{"compound": "the reaction Si(CH3)2* → SiCH3* + CH3* on Ru(0001)", "method": "rev-vdW-DF2", "remark": "not checked against measurements", "reaction energy (each species adsorbed separately) [eV]": -0.56}
{"compound": "BH₂Cl* → BHCl* + H* on Rh(211)", "method": "rev-vdW-DF2", "remark": "not checked against measurements", "reaction energy (each species adsorbed separately) [eV]": -0.35}
{"compound": "CH₂CHCHCHCHCH* → CH₂CHCHCCHCH* + H* on Cu(111)", "method": "rev-vdW-DF2", "remark": "not checked against measurements", "reaction energy (each species adsorbed separately) [eV]": 0.50}
{"compound": "reaction MoH(cyclo[CCHCHCHCH])(CO)3* → MoH(CO)3* + cyclo[CCHCHCHCH]* on Mo(110)", "method": "RPBE//rev-vdW-DF2", "remark": "this method puts whole depositions too far uphill", "reaction energy (each species adsorbed separately) [eV]": -0.39}
{"compound": "H-Si(100) surface (2×1, 1 H on each dimer atom)", "system": "etch step F2(g) → F (on a further Si) + F (on a further Si), with the surface's Si-Si parted (the first reaction of F2 near the C-Si dimer bond of (*Si)2(*SiH)CH; C in place of the reacting Si atom), supercell cross-section 1.18 nm²", "method": "RPBE//r²SCAN+rVV10", "remark": "not checked against measurements", "reaction energy (from the separated reactants to the product) [eV]": -6.92}
{"compound": "reaction of adsorbed TaH with adsorbed H to give adsorbed Ta and adsorbed H₂ on the Si-terminated (101̄2) surface of TaSi₂", "method": "optB88-vdW//rev-vdW-DF2", "remark": "this method puts whole depositions too far uphill; the surface itself rearranges", "reaction energy (each species adsorbed separately) [eV]": 0.88}
{"compound": "the reaction CH4* → CH3* + H* on Si-terminated Mo3Si(110)", "method": "optB88-vdW//rev-vdW-DF2", "remark": "not checked against measurements", "reaction energy (each species adsorbed separately) [eV]": 0.30}
{"compound": "amorphous HfO₂ with 6.7 OH/nm²", "system": "reaction O-H* + Hf(NMe2)4 → O-Hf(NMe2)3* + HNMe2 (Hf(NMe2)4 = tetrakis(dimethylamido)hafnium) at a full inhibitor layer of methanesulfonic acid (bound by MeSO3H + OH* → CH3SO3* + H2O; 4.2 per nm²), less one molecule per cell,, simulation cell cross-section 1.19 nm²", "method": "optB88-vdW//r²SCAN+rVV10", "remark": "not checked against measurements; one patch of a glass that a learned potential made; the reference layer relaxed to a lower form", "reaction energy (from the separated reactants to the adsorbed products) [eV]": -0.82}
{"compound": "β-Si₃N₄(0001) surface with OH and NH densities of 6.0 and 6.0 nm⁻², respectively", "system": "reaction O-H* + MoO2Cl2 → O-MoO2Cl* + HCl at a full inhibitor layer of (dimethylamino)trimethylsilane (bound by SiMe3(NMe2) + H* → SiC3H9* + C2H7N; 2.0 per nm²), simulation cell cross-section 1.50 nm²", "method": "rev-vdW-DF2//r²SCAN+rVV10", "remark": "not checked against measurements; the slab has a lower form", "reaction energy (from the separated reactants to the separated products) [eV]": 0.62}
{"compound": "α-cristobalite SiO₂(101) with 4.9 Q3 silanols (single Si-OH) per nm²", "system": "reaction O-AlMe(OiPr)* → O-AlHMe* + Me2C=O (β-hydride elimination; following O-H* + AlMe2(OiPr) → O-AlMe(OiPr)* + CH4; the grafted Al is bonded to one O and one OH of the surface), periodic surface cell, 1.63 nm²", "method": "HSE06-D3(BJ)//r²SCAN+rVV10", "remark": "not checked against measurements", "reaction energy (to the separated products) [eV]": 2.69, "reaction energy (to the separated products, at the best site found) [eV]": 2.56, "reaction energy (to the adsorbed products, before desorption) [eV]": 1.88, "desorption energy of the gaseous product [eV]": 0.81}
{"compound": "pristine (100) surface of TiN", "system": "reaction [C6H13S]* + Ru(tmm)(CO)3 → [C6H13S]Ru(tmm)(CO)2* + CO (Ru(tmm)(CO)3 = tricarbonyl(trimethylenemethane)ruthenium) at a full inhibitor layer of hexanethiol (bound by HexSH → C6H13S* + ½ H2; 5.6 per nm²), less one molecule per cell,, simulation cell cross-section 1.78 nm²", "method": "optB88-vdW//r²SCAN+rVV10", "remark": "not checked against measurements; other bonds change too", "reaction energy (from the separated reactants to the adsorbed products) [eV]": 1.73, "reaction energy (from the separated reactants to the separated products) [eV]": 1.53}
{"compound": "elementary step CH₃CH(CH₃)CH₃* → CH₃CH(CH₂)CH₃* + H* at the Al/Ni-terminated (110) surface of NiAl", "method": "optB88-vdW//rev-vdW-DF2", "remark": "not checked against measurements", "reaction energy (each species adsorbed separately) [eV]": 0.82}
{"compound": "decomposition C₂H₅* → CH₃CH* + H* over Si-terminated IrSi(011), indexed with b < a < c", "method": "RPBE//rev-vdW-DF2", "remark": "not checked against measurements", "reaction energy (each species adsorbed separately) [eV]": 0.74}
{"compound": "reaction of adsorbed NH₃ with adsorbed O to give adsorbed NH₂ and adsorbed OH on Al-terminated γ-TiAl(110)", "method": "r²SCAN+rVV10//rev-vdW-DF2", "remark": "not checked against measurements; the slab's lower magnetic state isn't used", "reaction energy (each species adsorbed separately) [eV]": 0.69}
{"compound": "reaction NH3* + I* → NH2* + HI* on Si-terminated ZrSi2(021) (axes c < a < b)", "method": "r²SCAN+rVV10//rev-vdW-DF2", "remark": "not checked against measurements", "reaction energy (each species adsorbed separately) [eV]": 0.96}
{"compound": "*Si₂H₆ + *Cl → *SiH₃SiH₂ + *HCl on the mixed Ni/Si-terminated NiSi(111) surface", "method": "rev-vdW-DF2", "remark": "not checked against measurements", "reaction energy (each species adsorbed separately) [eV]": 0.63}
{"compound": "Cu₂O(100) slab with 5.6 bridge-bonded OH per nm² (native Cu oxide model)", "system": "reaction AlMe3 → C3H8Al* + H* (by C-H scission; AlMe3 = trimethylaluminium), simulation cell cross-section 1.43 nm²", "method": "HSE06-D3(BJ)//r²SCAN+rVV10", "remark": "not checked against measurements", "reaction energy (from the separated reactants to the adsorbed products) [eV]": -0.83}
{"compound": "reaction Al(CH3CH(CH2)CH3)(Me-amd)* → Al(CH3CH(CH2)CH3)* + Me-amd* on Al-terminated RuAl(100)", "system": "Me-amd: N,N'-dimethylacetamidinate", "method": "rev-vdW-DF2", "remark": "this method puts whole depositions too far uphill", "reaction energy (each species adsorbed separately) [eV]": 0.47}
{"compound": "CH₂CHCCH₂* → CH₂CHCCH* + H* on Ir(211)", "method": "optB88-vdW//rev-vdW-DF2", "remark": "not checked against measurements", "reaction energy (each species adsorbed separately) [eV]": -0.32}
{"compound": "dissociation of adsorbed Rh(CH₂CHCH₂)(CO)₂ into adsorbed Rh(CH₂CCH₂)(CO)₂ and an adsorbed H atom on Si-terminated MnP-type RhSi(011) (axes b < a < c)", "method": "optB88-vdW//rev-vdW-DF2", "remark": "this method puts whole depositions too far uphill", "reaction energy (each species adsorbed separately) [eV]": -0.09}
{"compound": "otherwise H-covered 4H-SiC(112̄0)", "system": "reaction Cl* + H* → HCl(g) (recombinative desorption) at two bonded surface atoms (Si-Cl and C-H), periodic surface cell, 1.07 nm²", "method": "rev-vdW-DF2//r²SCAN+rVV10", "remark": "not checked against measurements", "reaction energy (to the separated products) [eV]": 3.82}
{"compound": "the reaction AlClF2* → AlF2* + Cl* on Al-terminated Al3Ti(110)", "method": "rev-vdW-DF2", "remark": "this method puts whole depositions too far uphill", "reaction energy (each species adsorbed separately) [eV]": 0.41}
{"compound": "bare (010) face of alpha-phase MoO₃", "system": "ligand transfer O* + BBr3 → O-BBr2* + Br*, which hands Br to a top Mo atom (originally bonded to 6 O), 1.29 nm^2 surface supercell", "method": "HSE06-D3(BJ)//r²SCAN+rVV10", "remark": "not checked against measurements; the slab may be too thin", "reaction energy (from the separated reactants to the product) [eV]": -0.14}
{"compound": "otherwise clean Si(001)-2×1, with one Ge atom in the nearest like top site that isn't bonded to the site", "system": "reaction Cl* + H* → HCl(g) (recombinative desorption) at neighbouring atoms of two dimers in one row (Si-Cl and Si-H), 2.36 nm² cell", "method": "r²SCAN+rVV10", "remark": "not checked against measurements", "reaction energy (to the separated products) [eV]": 2.64}
{"compound": "hydroxylated alpha-Al₂O₃ (0001) surface with 15.3 bridging OH groups per square nanometre", "system": "reaction O-H* + O-Co(C5H5)* → (O)2Co* + CpH (later ligand exchange; following O-H* + CoCp2 → O-Co(C5H5)* + CpH; the grafted Co is bonded to one O and two OH of the surface), periodic surface cell, 1.37 nm²", "method": "RPBE//r²SCAN+rVV10", "remark": "not checked against measurements; its electronic state is in doubt; the initial surface has a lower form; the reference surface isn't in its lowest form; the surface rearranged as it relaxed", "reaction energy (to the separated products) [eV]": 1.71, "reaction energy (to the separated products, at the best site found) [eV]": 1.29, "reaction energy (to the adsorbed products, before desorption) [eV]": 0.84}
{"compound": "elementary step MoO(OH)* + * → MoO₂* + H* on tetragonal MoSi₂(112) with Si termination", "method": "rev-vdW-DF2", "remark": "this method puts whole depositions too far uphill", "reaction energy (each species adsorbed separately) [eV]": -0.65}
{"compound": "dissociation of Ta(NH₂)F₄* into Ta(NH)F₄* and H* on N-terminated ε-TaN(101̄1)", "method": "RPBE//rev-vdW-DF2", "remark": "this method puts whole depositions too far uphill", "reaction energy (each species adsorbed separately) [eV]": -0.73}
{"compound": "the reaction Hf(N(CH3)2)3(NH2)* → Hf(N(CH3)2)3* + NH2* on Hf/N-terminated HfN(100)", "method": "optB88-vdW//rev-vdW-DF2", "remark": "this method puts whole depositions too far uphill; the program warned about an electronic state", "reaction energy (each species adsorbed separately) [eV]": 0.83}
{"compound": "reaction ring-C6* → chain-C6* on Al/Co-terminated CoAl(110)", "system": "chain-C6: a chain of bare carbon atoms, ring-C6: a ring of bare carbon atoms", "method": "RPBE//rev-vdW-DF2", "remark": "not checked against measurements", "reaction energy (each species adsorbed separately) [eV]": -1.95}
{"compound": "*H₂O + *Cl → *HCl + *OH on the mixed Al/Sc-terminated Al₃Sc(111) surface", "method": "optB88-vdW//rev-vdW-DF2", "remark": "not checked against measurements", "reaction energy (each species adsorbed separately) [eV]": 0.60}
{"compound": "bare W(110) surface", "system": "reaction Mo(CO)6 → Mo(CO)5* + CO* at a full inhibitor layer of 1,2,4-triazole (bound by triazole → C2H3N3*; 2.7 per nm²), simulation cell cross-section 1.48 nm²", "method": "optB88-vdW//r²SCAN+rVV10", "remark": "not checked against measurements", "reaction energy (from the separated reactants to the adsorbed products) [eV]": -1.66}
{"compound": "formation of Mo(NH₂)* and N(CH₃)₂* from Mo(N(CH₃)₂)(NH₂)* on the Mo/N-terminated (001) facet of β-phase Mo₂N", "method": "r²SCAN+rVV10//rev-vdW-DF2", "remark": "this method puts whole depositions too far uphill", "reaction energy (each species adsorbed separately) [eV]": 0.95}